First-principles data

Measurements on unstrained KTa0.5Nb0.5O3 (alloy) find a band gap of 3.6 eV. According to optB86b-vdW, orthorhombic ordered KTa0.5Nb0.5O3 (space group Imm2, orthorhombic) (+2% biaxial strain in the (010) plane, other dimensions held) has a computed band gap of 2.35 eV.
At the LDA level, K2TeBr4I2 (space group I4/m) (-1.5% biaxial strain in the (001) plane) shows a computed band gap of 1.81 eV.
At the HSE06 level, monoclinic PtAl7 (space group C2/m, monoclinic) shows a computed band gap of 0.00 eV.
At the r²SCAN level, rhombohedral BaLa2SnO6 (space group R3, rhombohedral) (-3% uniaxial strain along [0001]) shows a computed band gap of 3.86 eV.
According to HSE06, Zr2C (space group P-3m1) (on the lattice of Ta2C) has a computed band gap of 0.00 eV.
According to PBEsol, cubic Al4N3P (space group P-43m, cubic) (+2.25% biaxial strain in the (001) plane, other dimensions held) has a computed band gap of 0.00 eV.
According to r2SCANh+SOC, rhombohedral MgZn6Se5Te2 (space group R3m, rhombohedral) has a computed band gap of 1.04 eV.
At the rSCAN level, Nb3Ru (space group P4/mmm) shows a computed band gap of 0.00 eV.